Simulation summary

| Formula | Space group | Case | Theory | Remark | Result |
|---|---|---|---|---|---|
| the gas-phase dissociative ionization e⁻ + MoCl3(NCMe)2 → MoCl3(NCMe)⁺ + MeCN + 2 e⁻ | - | NCMe: acetonitrile | B2GP-PLYP-D3(BJ)//ωB97X-D3(BJ) | not checked against measurements | thermodynamic threshold (T = 0 K) 7.99 eV |
| Ga2O3 in the amorphous phase | - | O atom (neighbours Ga at 1.86 Å (which has 5 O), Ga at 1.89 Å (4 O), Ga at 1.89 Å (4 O)), defect-free, melt-quenched sample 3 | LAK ΔSCF on r²SCAN geometries | not checked against measurements; a learned potential made the glass | EB(O 1s) − ⟨EB(O 1s, defect-free film)⟩ 0.46 eV |
| β-Si3N4(0001) with 6.0 OH and 6.0 NH per nm² | - | band of the Si-O stretch of OH bonded to Si (mixed with the antisymmetric Si-N stretch of NH bonded to two Si; motion of the slab's own bonds; 15 modes per cell), 1.5 nm² cell | PBEsol | not checked against measurements; rough, from few k-points | IIR per cell (in-plane, x + y) 4400 km/mol |
| amorphous InGaZnO4 with a low mass density of 4.75 g cm⁻³ | - | O atom (bonded to 1 In and 2 Ga at 1.85 to 2.23 Å), defect-free, melt-quenched sample 7 | LAK on r²SCAN geometries | such values missed their lab check; a learned potential made the glass | nuclear quadrupole coupling constant C_Q of ¹⁷O 4.71 MHz |
| α-quartz SiO2 | P3221 | Zr on Si's site next to interstitial H, charge +1, C1 symmetry, atom: the defect's H, with 1 O as neighbours | r2SCAN | - | on-site IFC along the stiffest principal axis (rest of the lattice fixed) 37.8 eV/Å²; intermediate principal value of the onsite force-constant tensor Φii (all other atoms clamped) 4.71 eV/Å²; minimum principal value of the onsite force-constant tensor Φii (all other atoms clamped) 1.43 eV/Å²; harmonic zero-point energy difference (H minus D) 87 meV |
| amorphous ternary oxide containing indium and gallium in a mole ratio of 3 to 1 | - | O atom (bonded to 4 In at 2.12 to 2.40 Å), defect-free, melt-quenched sample 4 | LAK on r²SCAN geometries | such values missed their lab check; a learned potential made the glass | nuclear quadrupole coupling constant C_Q of ¹⁷O -2.70 MHz |
| SiClF3 on the Si-terminated (111) surface of NiSi2 | - | - | detailed balance with unit sticking on rev-vdW-DF2 | this method missed its lab check on binding energies | log10 of the thermal desorption rate constant k_des in s⁻¹ at 200 °C 13.5; log10 of the thermal desorption rate constant k_des in s⁻¹ at 300 °C 13.7; log10 of the thermal desorption rate constant k_des in s⁻¹ at 400 °C 13.9 |
| an isolated pair of neutral O and Hg atoms | - | lowest electronic state found, relative to the separate atoms | scalar-relativistic CCSD(T) | not checked against measurements | pair potential V(r) at r = 0.5 Å 990.7 eV; pair potential V(r) at r = 0.6 Å 545.5 eV; pair potential V(r) at r = 0.7 Å 312.1 eV; pair potential V(r) at r = 0.8 Å 185.4 eV; pair potential V(r) at r = 0.9 Å 112.7 eV; pair potential V(r) at r = 1 Å 68.80 eV |
| the gas-phase reaction Ta(NtBu)(NMe2)3 → Ta(NtBu)H(NMe2)2 + MeN=CH2 | - | - | PBE0-D3(BJ) | not checked against measurements; the saddle lies below the separated products | one-step enthalpic barrier at 298 K 189.4 kJ mol⁻¹; single-step entropy of the transition state relative to the reactants at 298 K and 1 bar -11 J/(mol K) |
| gas-phase reaction CuCl2 → CuCl + Cl | - | - | r²SCAN-D4//PBE0-D3(BJ) | - | enthalpy of bond dissociation at 298 K 309.2 kJ mol⁻¹ |
| 5-layer stack of MoS2 in AbA CaC AcA BaB AbA stacking | - | stacking listed bottom to top, anions in uppercase | LDA | not checked against measurements | van der Waals gap between the facing atomic planes of layers 1 and 2 from the bottom 2.896 Å; van der Waals gap between the facing atomic planes of layers 2 and 3 from the bottom 2.928 Å; van der Waals gap between the facing atomic planes of layers 3 and 4 from the bottom 2.898 Å; van der Waals gap between the facing atomic planes of layers 4 and 5 from the bottom 2.926 Å |
| CaGe | Cmcm, No. 63 | r²SCAN geometry, c < a < b setting | HSE06 + Boltzmann transport with a constant mean free path | not checked against measurements | transverse Lorentz-force magnetoresistance Δρ/ρ (mean over three axes, B × MFP = 100 T nm) 0.63 %; transverse Lorentz-force magnetoresistance Δρ/ρ (mean over three axes, B × MFP = 1000 T nm) 32 %; ordinary (orbital) longitudinal magnetoresistance averaged over three axes at a field–mean-free-path product of 100 T nm 0.21 %; ordinary (orbital) longitudinal magnetoresistance averaged over three axes at a field–mean-free-path product of 1000 T nm 6.2 % |
| bare Mo(110) | - | reaction MoO2Cl2 → MoO2Cl* + Cl*, 1.12 nm² cell, gas at 10 Pa | transition-state theory on rev-vdW-DF2//r²SCAN+rVV10 | this method missed its lab check on sticking probabilities; a structure isn't fully relaxed; an upper limit; no saddle was found; other bonds change too; the adsorbed molecule has a nearly broken bond | log10 of the site-normalised net rate (s⁻¹) at 150 °C, parallel reactions not considered 4.3; log10 of the site-normalised net rate (s⁻¹) at 250 °C, parallel reactions not considered 4.2; log10 of the site-normalised net rate (s⁻¹) at 350 °C, parallel reactions not considered 4.2; log10 of the site-normalised net rate (s⁻¹) at 450 °C, parallel reactions not considered 4.1 |
| interstitially incorporated Li in amorphous LaAlO3 | - | charge state q = +1, arithmetic mean over cells | r2SCAN | a learned potential made the glass | Bader charge of Li in the initial state of the migration 0.89 e; total spin moment at the initial state (IS) of the hop 0 μ_B; nearest-neighbor distance of Li in the initial state of migration 1.84 Å; glass strain energy at the initial minimum of the migration path 1.14 eV |
| CrB-type ZrAl | Cmcm | - | RPBE | not checked against measurements | areal ballistic conductance for transport normal to the (001) plane 0.410 ×10¹⁵ S/m²; areal ballistic conductance for transport normal to the (100) plane 0.806 ×10¹⁵ S/m²; areal ballistic conductance for transport normal to the (010) plane 0.400 ×10¹⁵ S/m²; areal ballistic conductance for transport normal to the (110) plane 0.783 ×10¹⁵ S/m²; areal ballistic conductance for transport normal to the (101) plane 0.708 ×10¹⁵ S/m²; areal ballistic conductance for transport normal to the (011) plane 0.410 ×10¹⁵ S/m² |
| biaxially strained (−3.0%) clean Si(001)-(2×1) | - | reaction Ge2H6(g) → GeH3* + GeH3* (dissociative adsorption; the two halves go to facing atoms of two dimer rows) at whichever two nearby dimer atoms give the lowest path (bare Si and bare Si), 2.22 nm² slab cell | r²SCAN+rVV10 | this method missed its lab check on barriers; a state with two lone dangling bonds may have a lower, spin-polarized form | activation energy with respect to the adsorbed reactant 0.69 eV; relative energy of the transition state (zero = separated reactants) -0.01 eV; reverse barrier 2.04 eV; overall energy barrier (largest rise from any state to a later one) 0.69 eV |
| gas-phase oxidative addition Ir(C2H4)(acac) + NH3 → IrH(C2H4)(acac)(NH2) | - | acac: acetylacetonate | PBE0-D3(BJ)//ωB97X-D3(BJ) | the same calculation in ωB97M-V missed its lab check on transition metals' reaction enthalpies | ΔH of reaction at 298 K -119.9 kJ mol⁻¹ |
| γ-InSe | R3m, No. 160 | selenium-site silicon, at the 3a Wyckoff position with 3 In nearest neighbours, average distance 2.65 Å | r²SCAN+rVV10 | this charge state isn't settled | net atomic charge of Si from Bader analysis, defect charge state 0 -0.22 e |
| amorphous indium gallium zinc oxide with an atomic ratio of In:Ga:Zn = 4:2:3 | - | O atom (bonded to 3 In; 3.95 Å from the defect) at an O vacancy holding two H (charge +2; as one H on metal and a hydroxyl; the missing O was bonded to 4 In; nearest metals In at 2.1 Å, In at 2.3 Å, In at 2.6 Å, In at 2.6 Å and In at 3.3 Å) | LAK on r²SCAN geometries | such values missed their lab check; a learned potential made the glass | nuclear quadrupole coupling constant C_Q of ¹⁷O 2.47 MHz |
| aqueous cleavage of the Si-Si bond of Si(OSiH3)2(SiH3)-SiH3 (a cluster model of silicon under its native oxide) by F⁻ | - | microsolvated by 3 extra waters, 1 mol/L etchant, associative route | LC-ωPBE-D3(BJ)/SMD//B3LYP-D4 | this method missed its lab check; no saddle was found, so a constrained structure stands in for it | ΔG‡(TS1) vs. separated reactants (Si–F formation, 25 °C) 74.3 kJ mol⁻¹ |
| amorphous indium gallium zinc oxide with an atomic ratio of In:Ga:Zn = 1:4:1 | - | O atom (bonded to 1 In and 2 Ga; 3.75 Å from the defect) at an O vacancy (charge +2; the missing O was bonded to 1 In and 2 Ga; nearest metals Ga at 1.7 Å, Ga at 2.1 Å, In at 2.8 Å, Zn at 3.0 Å and Ga at 3.4 Å) | HSE06 on r²SCAN geometries | such values missed their lab check; a learned potential made the glass | nuclear quadrupole coupling constant C_Q of ¹⁷O 5.50 MHz |
| wz-AlN with a cation-site Y concentration of 8.33% | - | (0001) film, biaxial strain ε = +3%, one Al44Y4N48 quasirandom cell, no domain walls | PBEsol | not checked against measurements | C11 294 GPa; C12 104 GPa; C13 109 GPa; C33 230 GPa; C44 113 GPa |
| [CrO2Cl(OH)] in aqueous solution | - | tetrahedral configuration, multiplicity 1 | B3LYP-D4/C-PCM with no outer waters | - | largest harmonic wavenumber 3664 cm-1 |
| gas-phase reaction FeCpMe(CO)2 → FeCp(CO)2 + Me | - | - | PBE0-D3(BJ) | - | length of the Fe-C bond to the dissociating ligand before dissociation 2.028 Å; total Mayer-Wiberg bond order to the leaving ligand 0.66; relaxed force constant of the bond that breaks 183 N/m; q_Bader(LG), reactant (LG = leaving group) -0.25 e; electronic dissociation energy to frozen fragments 227 kJ mol⁻¹ |
| monoclinic (P21/c) Hf0.5Zr0.5O2 with Be on 9.38% of the cation sites and compensating vacancies on 4.69% of the O sites | - | stress-free, one quasi-random Zr15Hf14Be3O61 cell | r²SCAN+rVV10 | - | effective coordination number of oxygen 3.0; average bond length of O 2.044 Å |
| Rh | Fm-3m, No. 225 | substitutional Mg on the Rh site at the 1/2⟨110⟩ 60° dislocation, 1/2⟨110⟩(111) slip system, dislocation line along ⟨110⟩, one defect every 8.0 Å along the dislocation | r²SCAN on PBEsol geometries | this method missed its lab check in other metals | binding energy to the dislocation (positive = attractive) 0.48 eV |
| solid Ni(C7H14NS2)2 (C7H14NS2 has SMILES CCCCN(CC)C(=S)[S-]) | - | molecular crystal, space group P21/c, Z = 2 in the primitive cell | rev-vdW-DF2 | this method missed its lab check on differences between like compounds | zero-point energy contribution to the sublimation enthalpy -4.8 kJ mol⁻¹ |
| gas-phase proton-transfer reaction WOF4 + HCl → WOClF3 + HF | - | - | ωB97X-D3(BJ) | - | W-Cl distance (new bond, first product) 2.27 Å; Mayer bond order (MBO) of the newly formed W–Cl bond in the first product 1.13; net atomic charge of W in the first product by Hirshfeld partitioning 0.92 e; H-F distance (new bond, second product) 0.93 Å; BO_Mayer(H–F) of the new bond in product 2 0.97 |
| polar orthorhombic (Pca21) Hf0.5Zr0.5O2 with Y on 6.25% of the cation sites, compensating vacancies on 1.56% of the O sites and uncompensated vacancies on 3.12% of the O sites | - | stress-free, one quasi-random Hf15Zr15Y2O61 cell, uniform polarization reversal through the tetragonal structure | HSE06 on r²SCAN+rVV10 geometries | - | calculated bandgap (at the transition state) 2.02 eV |
| amorphous hydrogenated silicon-rich nitride (SiN:H) with 13 atomic percent hydrogen (simulation cell Si52N56H16) | - | reaction Si-N + HF → Si-F + H-N of one molecule with one Si-N bond, 3-bond average, typical sites | rev-vdW-DF2 on r²SCAN+rVV10 geometries | barely checked against measurements; the glass is a bond-switching model; probably about 0.2 eV too low, to judge by coupled cluster on molecules; many such bonds gave no path; at some sites the attacked bond doesn't fully break; at some sites a higher saddle may lie on the way | transition state energy ETS (referenced to the free gas and pristine glass) 0.90 eV; E_act with respect to the molecule's most favorable state next to the bond 1.25 eV |
| wurtzite InN | - | indium-site antimony, charge state +2, free-carrier scattering neglected, directionally averaged | PBEsol (partly with r²SCAN force constants) + T-matrix and Boltzmann transport | the same calculation in r2SCAN missed its lab check on dopants that give free carriers; the defect's scattering is probably a little low; the host's gap nearly or wholly closes in this functional | critical defect concentration for a 10% drop in κL at 300 K 1.8e+19 cm⁻³; critical defect concentration for a 50% drop in κL at 300 K 3e+20 cm⁻³ |
| Al_2/m-HfO2(-111) (clean surface) | - | most favorable adsorption geometry found, cluster unreacted with the surface | rev-vdW-DF2 | the same calculation in r2SCAN+rVV10 missed its lab check | E_f/atom, referenced to the bulk metal 1.12 eV; Eb = (E_slab + n E_atom − E_cluster/slab)/n 2.23 eV |